Simulation summary

DFT (PBEsol) gives CsKPdF6 (F-43m) an aggregate shear-wave velocity VS of 1.303 km s⁻¹ and a Debye temperature derived from elastic moduli of 165.4 K.
PBE+D3(BJ) gives Sb on the Te site in ordered W0.75Mo0.25Se1.5Te0.5 (Pmm2) (substitution level 1/4) an energy of substitution of 1.21 eV.